Simulation summary

1. perovskite potassium cobalt fluoride: r²SCAN formation enthalpy -2.62 eV/atom